DFT results

cubic AuNiZn2 in Fm-3m / MACE-MPA-0 (machine-learned potential) / enthalpy of formation -0.18 eV atom⁻¹
Co3Pd3Ni2 in Pmm2 / PET-OMat-S (machine-learned potential) / mean atomic volume 12.7 Å^3/atom
rock-salt ZrN in Fm-3m, -0.8% uniaxial strain along [001] / GGA-PBE / lowest zone-center optical phonon frequency (negative if imaginary) 474.7 cm^-1
orthorhombic SrPdGa3 in Cmcm, +2% [100] uniaxial strain / r²SCAN / distance from Pd to its farthest first-shell neighbor 2.573 Å / strain averaged over the two transverse directions -0.581 %
trigonal Mg5HgS3Te3 in P3m1 / GGA-PBEsol / calculated band-gap energy 0.29 eV
ZnGeO2 in Pnma / rev-vdW-DF2 / mass density 4.414 g/cm3 / mean nearest-neighbor separation 1.986 Å / cell parameter a 5.611 Å / b-axis lattice constant 4.065 Å / unit cell dimension c 11.22 Å / mean bond length between the Zn site and its 4 nearest neighbours 2.034 Å
rhombohedral BaCo2AsPO8 in R3, biaxial ε∥ = -1%, (0001) plane / GGA-PBE (remark: doubtful) / mean density of states in a window of roughly ±0.4 eV centred on EF 0.316 states/eV per atom / electron spin polarization in an energy window around EF -99.49 %
BaZrNi8Sn2 in Cmmm, -0.75% uniaxial strain along [100] / MACE-MPA-0 (machine-learned potential) / mean atomic volume 15.8 Å^3/atom
hexagonal InCu2 in P6/mmm / GGA-PBEsol / mean atomic volume 14.6 Å^3/atom
monoclinic ordered Hf0.5Zr0.5O2 in Pc, +0.8% [010] uniaxial strain / SCAN / calculated lowest direct band-gap energy E_dir 4.756 eV
Cd2Hg3Se2Te3 in Imm2 / Stillinger-Weber (force field) / mean atomic volume 31.4 Å^3/atom
cubic RhO2 in Fm-3m / WC / mean density of states in a window of roughly ±0.2 eV centred on EF 0.466 states/eV per atom / average Fermi velocity 4.541 10⁵ m/s
rhombohedral Al4HfZrC5 in R3m, biaxial ε∥ = +1%, (0001) plane / r²SCAN / relative change in the (0001) interplanar spacing -0.389 %
rhombohedral ordered Ru3Ge0.5Si0.5 in R-3m / DFT-LDA / mean density of states in a window of roughly ±0.2 eV centred on EF 1.134 states/eV per atom
orthorhombic BaPbHfZrO6 in Pmmm, -1% [010] uniaxial strain / GGA-PBEsol / mean atomic volume 14.2 Å^3/atom
NbMoAs2 in P-6m2 / AM05 / mean density of states in a window of roughly ±0.2 eV centred on EF 0.705 states/eV per atom